When the (110) surface of LiMg2Ag (Fm-3m) (11.8 Å film) is calculated with PBEsol, the density of states within about 0.2 eV of the Fermi level is 0.470 states/eV per atom.
We ran PBEsol on wurtzite beryllium monoxide(10-10) surface (P6_3mc) (4.7 Å slab) and found that its calculated smallest direct gap is 5.472 eV. As measured, bulk BeO (wurtzite, P63mc) has a band gap of 10.5 eV (approximate value).